First-principles data

cubic BAs in #216, interstitial aluminum atom, charge +1 by DFT (PBEsol) (remark: rough, as its electronic state depends on the k-points; the force constants are rough) -> Al–B stretching force constant for the 4 nearest B neighbors 6.7 eV/Å², Al–As stretching force constant for the 6 nearest As neighbors 5.6 eV/Å²